First-principles data

We ran r²SCAN on ScPd2 [No. 139] and found that its atomic volume is 17 Å^3/atom.
We ran r²SCAN on Gd3Ni2B2N3 [No. 139] and found that its atomic volume is 12 Å^3/atom.